Calculated properties

Within r2SCAN+rVV10, nickel-site manganese (Mn_Ni) in BiF6Ni (#148) (substituted fraction x = 1/4) is found to have a density of states within about 0.4 eV of the Fermi level of 0.377 states/eV per atom, a spin polarisation near the Fermi level of -31.62 % and a largest spin moment on one atom of 2.579 μB.
In4La3Mg2 (#12) was studied in WC, where its density of states within about 0.4 eV of the Fermi level equals 0.683 states/eV per atom.
Magnesium-site aluminum (Al_Mg) in MgYZn (#157) (substituted fraction x = 1/9) was studied in vdW-DF3-opt2, where its density of states within about 0.4 eV of the Fermi level equals 0.714 states/eV per atom.
TiSb (P213) was studied in vdW-DF-C09, where its density of states within about 0.4 eV of the Fermi level equals 0.625 states/eV per atom.
Within SOGGA11, Al4Ca2CuPt3 (#21) is found to have a density of states within about 0.4 eV of the Fermi level of 0.490 states/eV per atom.
Within HSE12s, cobalt-site iridium (Ir_Co) (11-fold site) in As4CaCo6 (#187) (substituted fraction x = 1/18) is found to have a density of states within about 0.4 eV of the Fermi level of 0.264 states/eV per atom.
A neutral C vacancy (next to 6 Mo) in VMo3Ga2C2 (P3m1) (32-atom cell) was studied in DFT-PBEsol, where its density of states within about 0.4 eV of the Fermi level equals 0.562 states/eV per atom.
Cu3Au-type MnNi3 was studied in r2SCAN+rVV10, where its density of states within about 0.4 eV of the Fermi level equals 0.668 states/eV per atom, its spin polarisation near the Fermi level equals -24.09 % and its largest spin moment on one atom equals 3.617 μB. Measurements on it find an ordered moment of 3.15 μB (for Mn, atomically ordered alloy, approximate value).
Within SG4, GeSi6C (Pmm2) is found to have a density of states within about 0.4 eV of the Fermi level of 0.114 states/eV per atom.
Within DFT (r2SCAN), a neutral nitrogen-on-phosphorus antisite (N_P) in B4InN4P (#160) (simulation box of 40 atoms) is found to have a density of states within about 0.4 eV of the Fermi level of 0.117 states/eV per atom.
Au6Ga4Sr (#187) was studied in hybrid DFT (HSE06), where its density of states within about 0.4 eV of the Fermi level equals 0.292 states/eV per atom.
Cu substituting for Al in PdAl (P213) (1 in 16) was studied in HSEsol, where its density of states within about 0.4 eV of the Fermi level equals 0.287 states/eV per atom.
Within DFT (LDA), a neutral bismuth vacancy (V_Bi) in BiPd5Se (#123) (simulation box of 28 atoms) (remark: doubtful: the average over energy may be far from the value at the Fermi level itself, and can even change the other way) is found to have a density of states within about 0.4 eV of the Fermi level of 0.592 states/eV per atom.
Within mBEEF, Ca2Ga3HfPt4 (#115) is found to have a density of states within about 0.4 eV of the Fermi level of 0.496 states/eV per atom.
ordered Zr2.5Ti0.5TaN (#139) was studied in hybrid DFT (HSE06), where its density of states within about 0.4 eV of the Fermi level equals 0.519 states/eV per atom.
Within r2SCAN+rVV10, a neutral cobalt-on-chromium antisite (Co_Cr) in CoCrV4 (#123) (simulation box of 24 atoms) is found to have a density of states within about 0.4 eV of the Fermi level of 1.025 states/eV per atom.